Computed values

ωB97X-D3(BJ) predicts that the gas-phase protolysis Al(CH3)2Cl + HBr → Al(CH3)2Br + HCl has an activation entropy at 298 K and 1 bar (from separated reactants, singlet path) of -151.8 J/(mol K) and a zero-point contribution to the activation enthalpy (from separated reactants, singlet path) of -0.8 kJ/mol.